polar orthorhombic (Pca21) HfO2 with Gd on 6.25% of the cation sites and compensating vacancies on 1.56% of the O sites, (001) film at +3% biaxial strain, one quasi-random Hf30Gd2O63 cell, single domain, axis 1 the long one and 3 along the polarization as counted from fluorite / DFT (PBEsol) (remark: not checked against measurements) / piezoelectric constant e33: -2.65 C/m² / piezoelectric constant e31: -4.51 C/m² / piezoelectric constant e32: -2.47 C/m² / piezoelectric constant e15: -0.88 C/m² / piezoelectric constant e24: 0.23 C/m²
V_O in a-InGaZnO4 (cooling rate 270 K/ps), 168-atom sample no. 4 / HISS + transition-state theory with r²SCAN prefactors (remark: a learned potential made the glass; not checked against measurements; corrected for the glass's own relaxation) / log10 of the defect's diffusivity in cm²/s (charge +2, at 100 °C): -26.3 / log10 of the defect's diffusivity in cm²/s (charge +2, at 200 °C): -20.9 / log10 of the defect's diffusivity in cm²/s (charge +2, at 300 °C): -17.4 / log10 of the defect's diffusivity in cm²/s (charge +2, at 400 °C): -15.0
polar HfO2 (Pca2_1, No. 29) with 12.5% Al occupancy of the cation positions, the dopants grouped on adjoining sites and 3.12% of the O positions left empty to compensate, stress-free, Hf28Al4O62 cell / r²SCAN+rVV10 / volume per cation site: 32.65 Å³ / mean polar displacement of the anions from their fluorite sites: 0.234 Å
bare Ir(111) slab, C atom (bonded to H and 2 C, and to 2 Ir of the surface) of intact adsorbed RuCp2, coverage 0.98 per nm² / RPBE ΔSCF on r²SCAN+rVV10 geometries (remark: its lab check passed, but had no case like this; partly dissociated, with a bond stretched by over 18%; at best metastable, as a reacted form is lower) / core-level C 1s binding energy (from the Fermi level, calibrated to one measured line): 284.48 eV
breakup of the free negative ion ReOF3⁻ into ReF3 and O⁻ fragments / ωB97M-V//ωB97X-D3(BJ) (remark: not checked against measurements) / dissociation energy at 0 K: 7.54 eV
reaction Ti(cyclo[CCHCHCHCHCH])(C6H6)* → Ti(C6H6)* + cyclo[CCHCHCHCHCH]* on Si-terminated C49-TiSi2(021) (axes a < c < b) / harmonic transition-state theory on optB88-vdW//rev-vdW-DF2 (remark: the same calculation in rev-vdW-DF2 missed its lab check on barriers) / log10 of the forward rate constant in s⁻¹ (200 °C): 8.5 / log10 of the forward rate constant in s⁻¹ (300 °C): 9.4 / log10 of the forward rate constant in s⁻¹ (400 °C): 10.0 / log10 of the backward rate constant in s⁻¹ (300 °C, per site at unit coverages): -0.1
In-Ga-O in the amorphous phase (In:Ga at. ratio 3:1), O atom (bonded to 4 In at 2.16 to 2.30 Å), defect-free, quenched sample 3 / HSE06 on r²SCAN geometries (remark: such values missed their lab check; a learned potential made the glass) / quadrupole coupling C_Q of ¹⁷O: 1.63 MHz
amorphous Ta2O5 with 4.7 OH per nm², reaction O-H* + HfCp(OMe)3 → O-Hf(C5H5)(OMe)2* + MeOH (HfCp(OMe)3 = (cyclopentadienyl)trimethoxohafnium), 1.27 nm² cell, gas at 10 Pa / transition-state theory on rev-vdW-DF2//r²SCAN+rVV10 (remark: this method missed its lab check on sticking probabilities; includes a rearrangement of the surface; one patch of a glass that a learned potential made; the slab has a lower form; with estimated vibrations) / log10 of the net rate per site in s⁻¹, ignoring competing reactions (150 °C): 4.1 / log10 of the net rate per site in s⁻¹, ignoring competing reactions (250 °C): 4.1 / log10 of the net rate per site in s⁻¹, ignoring competing reactions (350 °C): 3.9 / log10 of the net rate per site in s⁻¹, ignoring competing reactions (450 °C): 3.0
TiN in Fm-3m, under a constant hydrostatic pressure of 8 GPa, in tension along [111], other stresses relaxed, stress and strain counted from the hydrostatic state / r2SCAN meta-GGA / stiffness of the softest long-wavelength acoustic wave (at 15% tensile strain): 72.8 GPa / stiffness of the softest long-wavelength acoustic wave (at 17.5% tensile strain): 44.1 GPa
aqueous conversion of [Ce(NO3)(OH)(H2O)6]⁺ (distorted tricapped trigonal prismatic, doublet, ligand bound by 2 O) to [Ce(NO3)(OH)(H2O)5]⁺ (dodecahedral, doublet, ligand bound by 2 O), balanced by liquid water; ligand, in any protonation state: nitrate / r²SCAN-D4/SMD//B3LYP-D4 with no outer waters (remark: not checked against measurements; Ce's f orbital was held fixed, which can move it by several kJ/mol) / standard Gibbs energy change at 25 °C: 11.3 kJ/mol
bare Ru(0001), surface Ru atom (bonded to 9 Ru, and to C and Si of the adsorbate; 0.2 Å above the adsorbate-free surface's top heavy atom) beside reacted SiMe3(NHSiMe3) (split into C5H16NSi2 (on Ru) and CH3 (on Ru)), coverage 0.99 per nm² / PBEsol ΔSCF on r²SCAN+rVV10 geometries (remark: its lab check passed, but had no case like this; other products may be lower) / core-level Ru 3d5/2 binding energy (from the Fermi level, calibrated to one measured line): 279.76 eV / core-level Ru 3d5/2 binding-energy shift (relative to the substrate's own line): -0.23 eV
an isolated pair of neutral Ru and Xe atoms, lowest electronic state found, head-on collision, by centre-of-mass energy / scalar-relativistic CCSD(T) (remark: not checked against measurements; less sure, as one determinant describes the pair poorly) / distance of closest approach (at 1000 eV): 0.718 Å
Ni at the Σ3 (112)[1-10] symmetric tilt grain boundary in fcc Cu, one solute atom per 0.63 nm² / DFT (PBEsol) (remark: the same calculation in r2SCAN missed its lab check) / segregation energy from a substitutional site in bulk Cu (negative if bound) (most stable site): -0.01 eV
tetragonal ZrO2 in P42/nmc with Si on 6.25% of cation sites, dopants filling adjacent cation planes in sequence, normal to b of the polar phase, stress-free, Zr30Si2O64 cell / r²SCAN+rVV10 (remark: not checked against measurements) / computed band gap (counting any defect levels): 4.62 eV
α-Al2O3 (0001) (hydroxylated, bridging OH: 15.3 nm⁻²), O atom (in a molecule with no bond to the surface; bonded to H and C; accepting 2 H bonds from O, donating an H bond to O) of intact adsorbed EtOH, coverage 0.73 per nm² / r²SCAN+rVV10 / bond length O-H: 1.00 Å / bond length O-C: 1.42 Å / shortest hydrogen-bond length from H to its acceptor (accepted from O): 1.96 Å / hydrogen-bond length from H to its acceptor (donated to O): 1.65 Å / height above the adsorbate-free surface's top heavy atom: 2.3 Å
clean (0001) surface of ruthenium in comparison with amorphous SiO2 bearing 4.1 OH per square nanometer, initial uptake of (benzene)(1,3-cyclohexadiene)ruthenium after the inhibitor bis(dimethylamino)dimethylsilane (100 Pa; a layer with a one-molecule gap in each cell wherever it stays), precursor at 10 Pa / transition-state theory on optB88-vdW//r²SCAN+rVV10 (no better than guessing on published processes) (remark: r2SCAN+rVV10 missed its lab check on sticking probabilities; first steps on ideal surfaces, not a film's selectivity; one patch of a glass that a learned potential made; the slab has a lower form; this approach missed its lab check on selectivity; uptake on Ru(0001) may be too high; uptake on SiO2 is rough) / log10 of the uptake rate on Ru(0001) over that on SiO2 (150 °C): 16.0 / log10 of the uptake rate on Ru(0001) over that on SiO2 (250 °C): 14.7
monoclinic ZrO2 in P2_1/c, monoclinic, interstitial Zr, charge +1, spin 1/2, about C1 symmetry, nucleus: Zr with 7 O at 2.06 to 2.33 Å and 1 Zr at 2.57 Å, 2.57 Å from the atom with the most spin / HSE06 hybrid DFT (remark: not checked against measurements) / quadrupole coupling eQVzz/h of ⁹¹Zr: 47.6 MHz / field-gradient asymmetry η: 0.53
periodic (001) heterostructure of rutile-structured TiO2 and SiO2, 7 and 1 cation planes in turn, stress-free, space group C2/m, the ideal rutile cell's axes a ≤ b / PBEsol on r²SCAN+rVV10 geometries (remark: not checked against measurements) / mean Born effective charge of O along a: -2.90 e / mean Born effective charge of O along b: -2.90 e / mean Born effective charge of O along c: -3.50 e
an isolated pair of neutral Ni atoms, lowest electronic state found, the interaction energy over the bare nuclei's repulsion / scalar-relativistic r²SCAN (remark: not checked against measurements) / screening function (0.25 Å apart): 0.184 / screening function (0.3 Å apart): 0.143 / screening function (0.35 Å apart): 0.114 / screening function (0.4 Å apart): 0.0894 / screening function (0.45 Å apart): 0.0686 / screening function (0.5 Å apart): 0.0531
the reaction Nb(CH3)2* + H* → Nb(CH3)* + CH4* on Si-terminated NbSi2(10-12) / harmonic transition-state theory on r²SCAN+rVV10//rev-vdW-DF2 (remark: the same calculation in rev-vdW-DF2 missed its lab check on barriers; a bond is so stretched that an adsorbate may be little more than its pieces; the surface itself rearranges; the saddle is only one stage's, and another may be higher; the path may not begin at the reactant's pose; DFT didn't follow the whole path) / log10 of the forward rate constant in s⁻¹ (200 °C, per site at unit coverages): 2.5 / log10 of the forward rate constant in s⁻¹ (300 °C, per site at unit coverages): 4.4 / log10 of the forward rate constant in s⁻¹ (400 °C, per site at unit coverages): 5.7
protonolysis reaction Ga(CH3)3(g) + H2O2(g) → Ga(CH3)2(OOH)(g) + CH4(g) / transition-state theory with Eckart tunneling on CCSD(T)//ωB97X-D3(BJ) (remark: the same calculation in ωB97M-V missed its lab check on rates; its basis overbinds saddles with such heavy atoms, so the barrier is probably too low) / log10 of the rate constant in cm³ molecule⁻¹ s⁻¹ (100 °C, high-pressure limit): -18.8 / log10 of the rate constant in cm³ molecule⁻¹ s⁻¹ (200 °C, high-pressure limit): -17.8 / log10 of the rate constant in cm³ molecule⁻¹ s⁻¹ (300 °C, high-pressure limit): -17.1 / log10 of the rate constant in cm³ molecule⁻¹ s⁻¹ (400 °C, high-pressure limit): -16.5
In-Zn-O in the amorphous phase (In:Zn at. ratio 2:1), O atom (bonded to 2 In and 2 Zn; 2.79 Å from the defect) at interstitial H (charge -1; as H on metal; nearest metals Zn at 1.6 Å, Zn at 1.7 Å, In at 3.0 Å, Zn at 3.3 Å and In at 3.4 Å) / r2SCAN meta-GGA (remark: not checked against measurements; a learned potential made the glass; usually not the lowest form at this charge; without the cell's charged background, about 0.2 eV higher per unit of positive charge; with the core hole its sign may differ) / initial-state O 1s binding-energy shift (relative to its element's mean in the defect-free film): 0.10 eV / initial-state O 1s binding-energy shift (relative to the same atom without the defect): -0.10 eV
RuO2 in P4_2/mnm, tetragonal, one H atom captured by the Ru monovacancy, H next to 1 O / r2SCAN meta-GGA (remark: not checked against measurements; run without spin, though r2SCAN would give the crystal moments; it has a very soft mode at the vacancy, so its vibrations are rough) / binding energy of interstitial H to the vacancy (positive if they attract, with zero-point energy): 1.36 eV
the aqueous equilibrium [Cd(H2O)7]²⁺ + C6H5O7³⁻ ⇌ [Cd(C6H5O7)(H2O)5]⁻ + 2 H2O, ligand, in any protonation state: citrate / PBE0-D3(BJ)/SMD//B3LYP-D4 with no outer waters (remark: the same calculation in ωB97M-V/SMD missed its lab check; the method's mean absolute error on like measurements is 8.8 log units) / log10 of the binding constant at 25 °C: 16.2
the gas-phase reaction Y(NHMe)3 → YH(NHMe)2 + HN=CH2 / ωB97M(2)//PBE0-D3(BJ) (remark: not checked against measurements) / reaction enthalpy at 298 K: 202.7 kJ/mol
CH3CHCH3 adsorbed on the (110) facet of tetragonal-phase MoSi2 terminated by molybdenum and silicon / rev-vdW-DF2 / shortest bond from adsorbate C to surface Si: 1.96 Å / longest C-C bond length within the adsorbate: 1.53 Å
hexagonal La2O3 in P-3m1, trigonal, interstitial Sn atom, in the lowest form on its migration path / DFT (PBEsol) (remark: not checked against measurements) / relaxation volume (charge 0): 38.3 Å³
zinc-doped cubic rocksalt Al0.75Sc0.25N (18.8% of cation sites) with a compensating nitrogen deficiency of 6.25% of the N sites, stress-free, one quasi-random Al27Sc12Zn9N45 cell / r²SCAN+rVV10 / volume per cation site: 18.87 Å³
α-quartz SiO2, interstitial Cu atom complexed with C on the Si site, charge +2, spin 1/2, about C1 symmetry, nucleus: Cu with 3 O at 1.80 to 2.14 Å and 1 Si at 2.61 Å, part of the defect and with the most spin / HSE06 hybrid DFT / net spin on the atom (in its Voronoi cell): 0.746 electrons / net s spin on the atom (in its PAW sphere): 0.039 electrons / net p spin on the atom (in its PAW sphere): 0.002 electrons / net d spin on the atom (in its PAW sphere): 0.686 electrons
isolated system of one neutral scandium atom and one neutral rhodium atom, lowest electronic state found, relative to the separate atoms / scalar-relativistic Hartree-Fock (remark: not checked against measurements) / interaction energy (1.2 Å apart): 40.94 eV / interaction energy (1.3 Å apart): 24.58 eV / interaction energy (1.4 Å apart): 14.44 eV / interaction energy (1.5 Å apart): 8.368 eV / interaction energy (1.6 Å apart): 4.895 eV / interaction energy (1.8 Å apart): 2.012 eV
the gas-phase reaction BH3(AsH3) → BH3 + AsH3 / a collision-limit estimate on ωB97M(2)//PBE0-D3(BJ) (remark: not checked against measurements) / log10 of an upper bound on the high-pressure rate constant in s⁻¹ (200 °C): 10.0 / log10 of an upper bound on the high-pressure rate constant in s⁻¹ (300 °C): 11.2 / log10 of an upper bound on the high-pressure rate constant in s⁻¹ (400 °C): 12.0
Mg/Zr co-substituted wurtzite GaN with cation-site fractions of 16.7% Mg and 16.7% Zr, (0001) film at -2% biaxial strain, one quasi-random Ga32Mg8Zr8N48 cell, single domain / r²SCAN+rVV10 (remark: not checked against measurements) / piezoelectric constant e33: 1.26 C/m² / piezoelectric constant e31: -0.64 C/m² / piezoelectric constant e15: -0.43 C/m² / piezoelectric constant e31,f of a clamped film: -1.16 C/m²